{"formula": "ordered W0.5Mo0.5Se2", "sg": "C2/m", "case": "sheet, 2 ML", "xc": "DFT-LDA", "electron affinity (EA) [eV]": 4.15}
{"formula": "TlGaTe2", "sg": "I4/mcm", "case": "(101) surface, 10.5 Å film", "xc": "HSE06@PBE", "electron affinity (EA) [eV]": 3.97}
{"formula": "SnSb2Te4", "sg": "R-3m", "case": "sheet, 2 ML", "xc": "HSEsol", "electron affinity (EA) [eV]": 4.43}
{"formula": "Al2NP", "sg": "P3m1", "case": "(11-20) surface, slab thickness = 12.2 Å", "xc": "GGA-PBE", "electron affinity (EA) [eV]": 4.18}